Q: What does HSE06 give for the N_O-H_i associate in cassiterite (tin dioxide) (charge +1, spin 1/2, about Cs symmetry, nucleus: O with 1 H at 0.98 Å and 3 Sn at 2.16 to 2.24 Å, 2.72 Å from the atom with the most spin) (remark: a lower, rearranged state exists)?
A: The isotropic ¹⁷O hyperfine constant A_iso is 5.37 MHz, the b(¹⁷O) in A∥ = a + 2b is -0.38 MHz, the quadrupolar coupling constant χ of oxygen-17 is -4.77 MHz, the η_EFG is 0.29, the net unpaired spin inside the atomic Voronoi polyhedron is -0.004 electrons and the spin-up minus spin-down s occupation in the atom's PAW sphere is -0.001 electrons.

Q: What does r2SCAN on HSE06 geometries give for the H_i-H_i associate in hafnon (hafnium silicate) (charge -1, spin 1/2, about C2 symmetry, nucleus: O with 1 Si at 1.64 Å and 2 Hf at 2.12 to 2.31 Å, 1.98 Å from the atom with the most spin, mean of 2 alike) (remark: this charge is never the stable one; in a test radical the isotropic part was over 25% off the all-electron value)?
A: The isotropic ¹⁷O hyperfine constant A_iso is -26.7 MHz and the b(¹⁷O) in A∥ = a + 2b is -9.11 MHz.

Task: estimate the DD-PBE0 on HSE06 geometries result for the H_i defect in alpha-quartz silica (charge 0, spin 1/2, about C2 symmetry, nucleus: O with 2 Si at 1.61 Å, 2.31 Å from the atom with the most spin, mean of 2 alike) (remark: this charge is never the stable one).
Answer: isotropic ¹⁷O hyperfine constant A_iso -30.9 MHz, b(¹⁷O) in A∥ = a + 2b -4.36 MHz, quadrupolar coupling constant χ of oxygen-17 -5.64 MHz and net unpaired spin inside the atomic Voronoi polyhedron 0.024 electrons

Task: estimate the HSE06 result for the Sn_Hf-V_O associate in baddeleyite-type hafnium oxide (charge +1, spin 1/2, on the O site with 3 Hf at a mean 2.08 Å, about C1 symmetry, nucleus: O with 3 Hf at 2.14 to 2.21 Å and 1 Sn at 2.18 Å, 2.18 Å from the atom with the most spin) (remark: this charge is never the stable one).
Answer: isotropic ¹⁷O hyperfine constant A_iso -67.4 MHz, b(¹⁷O) in A∥ = a + 2b -13.8 MHz, quadrupolar coupling constant χ of oxygen-17 -2.35 MHz, η_EFG 0.28, net unpaired spin inside the atomic Voronoi polyhedron 0.092 electrons and spin-up minus spin-down s occupation in the atom's PAW sphere 0.008 electrons

Q: What does r2SCAN on HSE06 geometries give for the N_O defect in ordered Hf0.5Zr0.5O2 in No. 7 (polar orthorhombic phase, Hf and Zr in alternate (001) planes, charge 0, spin 1/2, on the O site with 2 Hf and 1 Zr at a mean 2.11 Å, about C1 symmetry, nucleus: O with 2 Hf at 2.04 to 2.16 Å and 1 Zr at 2.15 Å, 2.67 Å from the atom with the most spin) (remark: this charge is never the stable one; in a test radical the isotropic part was over 25% off the all-electron value)?
A: The isotropic ¹⁷O hyperfine constant A_iso is -17.4 MHz and the b(¹⁷O) in A∥ = a + 2b is -8.40 MHz.

Q: What does PBEsol on HSE06 geometries give for the V_Al defect in α-alumina (charge +2, spin 3/2, about C1 symmetry, nucleus: O with 4 Al at 1.88 to 2.04 Å, 5.12 Å from the atom with the most spin) (remark: a lower, rearranged state exists; the state is in doubt)?
A: The isotropic ¹⁷O hyperfine constant A_iso is -5.75 MHz, the b(¹⁷O) in A∥ = a + 2b is -11.1 MHz and the net unpaired spin inside the atomic Voronoi polyhedron is 0.205 electrons.

Q: What does r2SCAN on HSE06 geometries give for the Fe_Zr defect in baddeleyite (zirconia) (charge 0, spin 2, about C1 symmetry, nucleus: O with 1 Fe at 2.02 Å and 3 Zr at 2.19 to 2.54 Å, 2.02 Å from the atom with the most spin) (remark: the ground state is unsure; in a test radical the isotropic part was over 25% off the all-electron value)?
A: The isotropic ¹⁷O hyperfine constant A_iso is -5.64 MHz and the b(¹⁷O) in A∥ = a + 2b is 1.64 MHz.

Task: estimate the r2SCAN on HSE06 geometries result for Fe on Ga's site next to interstitial H in beta-Ga2O3 in C2/m (charge +1, spin 5/2, on the Ga site with 6 O at a mean 2.00 Å, about Cs symmetry, nucleus: O with 2 Ga at 1.84 to 1.96 Å and 1 Fe at 1.92 Å, 1.92 Å from the atom with the most spin, mean of 2 alike) (remark: in a test radical the isotropic part was over 25% off the all-electron value).
Answer: isotropic ¹⁷O hyperfine constant A_iso -16.1 MHz and b(¹⁷O) in A∥ = a + 2b -2.14 MHz

Q: What does r2SCAN on HSE06 geometries give for Al on Ti's site in tetragonal SrTiO3 in I4/mcm (charge 0, spin 1/2, about C1 symmetry, nucleus: O with 2 Ti at 1.95 to 2.01 Å and 2 Sr at 2.64 to 2.65 Å, 2.72 Å from the atom with the most spin) (remark: this charge is never the stable one; some of the distortion may be the host's own; in a test radical the isotropic part was over 25% off the all-electron value)?
A: The isotropic ¹⁷O hyperfine constant A_iso is -12.1 MHz and the b(¹⁷O) in A∥ = a + 2b is -13.3 MHz.

Task: estimate the PBEsol on HSE06 geometries result for the Cu_Ti defect in anatase (titanium dioxide) (charge +1, spin 2, about Cs symmetry, nucleus: O with 1 Cu at 1.97 Å and 2 Ti at 2.09 to 2.28 Å, 1.97 Å from the atom with the most spin) (remark: a lower, rearranged state exists).
Answer: isotropic ¹⁷O hyperfine constant A_iso -18.2 MHz, b(¹⁷O) in A∥ = a + 2b -23.3 MHz, quadrupolar coupling constant χ of oxygen-17 -9.45 MHz and net unpaired spin inside the atomic Voronoi polyhedron 0.869 electrons

Q: What does PBEsol on HSE06 geometries give for the V_Si defect in sinoite (disilicon dinitride oxide) (charge -1, spin 1/2, about C1 symmetry, nucleus: O with 2 Si at 1.62 to 1.63 Å, 2.64 Å from the atom with the most spin) (remark: this charge is never the stable one)?
A: The isotropic ¹⁷O hyperfine constant A_iso is -2.84 MHz, the b(¹⁷O) in A∥ = a + 2b is -7.57 MHz, the quadrupolar coupling constant χ of oxygen-17 is -4.83 MHz and the net unpaired spin inside the atomic Voronoi polyhedron is 0.043 electrons.

Q: What does HSE06 give for the Li_Zn defect in IGZO in No. 10 (Ga and Zn ordered in rows, charge 0, spin 1/2, about C1 symmetry, nucleus: O with 1 Ga at 1.91 Å, 1 Li at 2.03 Å and 1 Zn at 2.03 Å, with the most spin)?
A: The isotropic ¹⁷O hyperfine constant A_iso is -50.6 MHz, the b(¹⁷O) in A∥ = a + 2b is -127 MHz, the quadrupolar coupling constant χ of oxygen-17 is -13.7 MHz, the η_EFG is 0.35, the net unpaired spin inside the atomic Voronoi polyhedron is 0.842 electrons and the spin-up minus spin-down s occupation in the atom's PAW sphere is 0.012 electrons.

Q: What does DD-PBE0 on HSE06 geometries give for the H_i defect in α-quartz germanium dioxide in No. 152 (charge 0, spin 1/2, about C1 symmetry, nucleus: O with 2 Ge at 1.74 to 1.76 Å, 3.17 Å from the atom with the most spin) (remark: this charge is never the stable one)?
A: The isotropic ¹⁷O hyperfine constant A_iso is -19.4 MHz, the b(¹⁷O) in A∥ = a + 2b is -1.14 MHz, the quadrupolar coupling constant χ of oxygen-17 is -7.77 MHz and the net unpaired spin inside the atomic Voronoi polyhedron is 0.023 electrons.

Task: estimate the r2SCAN on HSE06 geometries result for the F_C-O_i associate in 4H-silicon carbide in No. 186 (4H polytype, charge 0, spin 1/2, on the quasi-cubic site of C, about Cs symmetry, nucleus: O with 2 Si at 1.64 to 1.65 Å, part of the defect, 2.79 Å from the atom with the most spin) (remark: probably depends on the cell's size; in a test radical the isotropic part was over 25% off the all-electron value).
Answer: isotropic ¹⁷O hyperfine constant A_iso -47.4 MHz and b(¹⁷O) in A∥ = a + 2b -1.47 MHz